| Formula | Case | Theory | Remark | Energy barrier for collective wall migration by one step (O remains in its cation tetrahedron) [mJ/m²] | ΔP across the wall (O staying in its cation tetrahedron) [μC cm⁻²] |
|---|---|---|---|---|---|
| (010) 180° domain wall in orthorhombic Pca21 HfO2 | Pbca-like wall (tetragonal mode reversed, polar layers in register), εa = 0%, εb = -1.5% | PBEsol | not checked against measurements | 568.0 | 113.5 |